Calculated properties

H-doped Σ13 (320)[001] symmetric tilt GB in fcc Cu, boundary loaded with 1.45 solute atoms per nm² by PBEsol (remark: the same calculation in r2SCAN missed its lab check) -> solute segregation energy from its most stable site in bulk Cu to the most favourable segregation site (negative for exothermic segregation) -0.25 eV